Crystal, Case, Theory, Remark, Result
bilayer of H-MoSTe (S-Mo-Te from the bottom) with its upper layer shifted 5/12 of the cell's long diagonal from AbA AbA stacking, "sites lettered from the bottom, anions in capitals, AbA BcB is at 1/3", r2SCAN+rVV10, "not checked against measurements; rough, as the gap is nearly or fully closed", energy relative to AbA BcB stacking 11.67 meV per unit cell; interlayer spacing between the facing atomic planes 3.347 Å; electrostatic potential step (vacuum above minus below) 2596.4 mV
"WSSe bilayer halfway between AbA BcB and AbA CaC stacking, lower layer S-W-Se and upper layer Se-W-S from the bottom", "biaxial strain of -2%, stacking sequence read from the bottom up, capital letters denote anions", rev-vdW-DF2, not checked against measurements; sensitive to the choice of valence shells, energy relative to AbA BcB stacking 13.13 meV per unit cell; interlayer spacing between the facing atomic planes 3.367 Å